a substrate-free ultrathin HfO2 film (polar orthorhombic Pmn21 parent phase, (110) orientation, 5 cation layers) (indexed on a 3.4 × 5.1 × 3.8 Å cell, at +3% biaxial strain, bare) was studied in one-shot HSE06 on r²SCAN+rVV10 orbitals and geometries (remark: not checked against measurements), where its surface energy σ (mean of both faces, relative to the equally strained crystal) equals 1.36 J m-2, its excess energy over the strain-free bulk monoclinic polymorph (P21/c) equals 622.5 meV per cation and its bulk energy change from the unstrained monoclinic (P21/c) phase to the parent crystal at the slab's strain equals 201.3 meV per cation.

Within RPBE//rev-vdW-DF2, the tantalum disilicide(10-10) surface (space group No. 181) (outer planes as cut: Si/Ta2/Si/Si2 at depths of 0.0/0.8/1.5/2.2 Å) (remark: not checked against measurements) is found to have a surface energy σ (at mid-range chemical potentials) of 2.40 J m-2.

a free-standing (-101) film of 7 cation layers cut from monoclinic (P21/c) ZrO2 (bare) was studied in HSE06 on r²SCAN+rVV10 geometries (remark: not checked against measurements), where its surface energy σ (mean of both faces) equals 1.35 J m-2, its total energy relative to the bulk m-phase (P21/c) equals 427.2 meV per cation and its magnitude of the vacuum-level offset between the two faces equals 0.00 eV.

an isolated slab with 6 metal-atom layers built from bulk ferroelectric Pca21 Hf0.5Zr0.5O2 in the (010) orientation (polar axis c, Hf and Zr in alternate planes, with 2 NH3 taken up on each face per 27 Å² cell) was studied in r²SCAN on r²SCAN+rVV10 geometries (remark: not checked against measurements), where its surface energy σ (mean of both faces, relative to the crystal and free NH3 at 0 K) equals 0.49 J m-2, its energy measured from the monoclinic (P21/c) bulk and a reservoir of free NH3 at 0 K equals 189.1 meV per cation, its energy of the parent bulk crystal relative to the bulk monoclinic (P21/c) phase equals 54.6 meV per cation and its mean NH3 uptake energy per molecule, relative to the adsorbate-free film (negative if downhill) equals -1.222 eV.

Within RPBE//rev-vdW-DF2, the (10-11) surface of WAl5 (space group P6322) (outer planes as cut: Al/Al/Al/Al at depths of 0.0/0.3/0.6/1.0 Å, number 3 by rising energy of 3 such terminations, which differ deeper down) (remark: not checked against measurements) is found to have a surface energy σ (at mid-range chemical potentials) of 1.37 J m-2.

the 3-cation-layer rutile (P42/mnm) TiO2(110) slab in vacuum (bare) was studied in one-shot HSE06 on r²SCAN+rVV10 orbitals and geometries (remark: not checked against measurements), where its surface energy σ (mean of both faces) equals 0.83 J m-2.

free-standing α-Al2O3 in the corundum structure (R-3c, (10-10) slab, thickness = 12 cation layers) (indexed on a 4.8 × 4.8 × 13.0 Å cell, with 6 H2O taken up on each face per 62 Å² cell) was studied in LDA on r²SCAN+rVV10 geometries (remark: the same calculation in r2SCAN+rVV10 missed its lab check), where its surface energy σ (mean of both faces, relative to the crystal and free H2O at 0 K) equals -0.82 J m-2 and its mean H2O uptake energy per molecule, relative to the adsorbate-free film (negative if downhill) equals -2.188 eV.

The (201) surface of TiSi (space group Pnma) (outer planes as cut: Si/Si/TiSi/Ti at depths of 0.0/0.3/0.9/1.5 Å, axes: 6.5 × 3.6 × 5.0 Å) was studied in optB88-vdW//rev-vdW-DF2 (remark: not checked against measurements), where its surface energy σ (at mid-range chemical potentials) equals 2.23 J m-2.

Within r²SCAN+rVV10//rev-vdW-DF2, the zirconium disilicide(021) surface (space group No. 63) (outer planes as cut: Si/Si/Si/Si at depths of 0.0/0.4/1.3/1.6 Å, axes: 3.7 × 14.8 × 3.7 Å) (remark: not checked against measurements; the surface reconstructs far from this termination) is found to have a surface energy σ (at mid-range chemical potentials) of 2.26 J m-2.

the Mo3Al(110) surface (space group No. 223) (outer planes as cut: Mo2/Al2/Mo2/Mo2 at depths of 0.0/0.9/1.8/2.6 Å) was studied in r²SCAN+rVV10//rev-vdW-DF2 (remark: not checked against measurements), where its surface energy σ (at mid-range chemical potentials) equals 3.18 J m-2.

a substrate-free cubic CeO2 film (Fm-3m fluorite phase, (100) orientation, 8 cation layers) (bare) was studied in one-shot HSE06 on r²SCAN+rVV10 orbitals and geometries (remark: not checked against measurements), where its surface energy σ (mean of both faces) equals 1.52 J m-2 and its energy relative to the bulk cubic (fluorite, Fm-3m) phase equals 349.9 meV per cation.

Within PBEsol, the (3 3 -2) surface of tungsten disilicide (C11b structure, unreconstructed, vicinal to (110), second lowest-energy edge termination in PBEsol at midway chemical potentials, whose least coordinated atom is Si with 5 neighbours, stoichiometric) (remark: not checked against measurements) is found to have a surface energy σ of 2.69 J m-2.

The (011) surface of IrSi (space group Pnma) (outer planes as cut: Si2/Si2/Ir2/Ir2 at depths of 0.0/1.1/1.9/2.1 Å, axes: 5.6 × 3.3 × 6.3 Å) was studied in r²SCAN+rVV10//rev-vdW-DF2 (remark: not checked against measurements), where its surface energy σ (at mid-range chemical potentials) equals 2.73 J m-2.

the ruthenium(01-14) surface (space group No. 194) (unreconstructed, vicinal to (0001)) was studied in PBEsol (remark: not checked against measurements), where its surface energy σ equals 3.50 J m-2.

Within LDA on rescaled PBEsol geometries, the cobalt disilicide(335) surface (fluorite structure, unreconstructed, terrace ending in a whole Si-Co-Si layer, vicinal to (111), third lowest-energy edge termination in PBEsol at midway chemical potentials, whose least coordinated atom is Co with 4 neighbours, with 1 fewer Si atom per period than the crystal and its terraces would have) (remark: not checked against measurements) is found to have a surface energy σ (chemical potentials midway between the pure elements' limits) of 2.33 J m-2.